At the DFT-PBEsol level, a neutral native Fr interstitial in ZnFr2Se2 (space group Ibam, orthorhombic) (30-atom cell, μ_i = μ_i(pure element)) shows a formation energy of 1.75 eV. At the DFT-PBEsol level, Cu-site Pt (site 2 of 2) in Cu3SbSe4 (space group I-42m, tetragonal) (sublattice concentration 1/12) shows a density of states within about 0.4 eV of the Fermi level of 0.438 states/eV per atom. According to PET-OMat-S (machine-learned potential), SnNi5As2 (space group Immm, orthorhombic) has a shear modulus (Hill average) of 52.92 GPa, a Young's modulus (Hill average) of 141.6 GPa, a Poisson's ratio (Hill average) of 0.338, a longitudinal speed of sound in a polycrystal of 5.049 km/s, a transverse speed of sound in a polycrystal of 2.498 km/s and an elastic Debye temperature of 348.4 K. According to PET-MAD-S 1.6 (machine-learned potential), AgCuCs4As2 (space group C2/m, monoclinic) has a shear modulus (Hill average) of 7.14 GPa, a Young's modulus (Hill average) of 18.74 GPa, a highest zone-centre vibration of the computed cell of 243.1 cm⁻¹, an energy of mixing from Cs2AgAs and Cs2CuAs in the Cmcm structure of 3.309 meV/atom, a Poisson's ratio (Hill average) of 0.311 and a longitudinal speed of sound in a polycrystal of 2.305 km/s.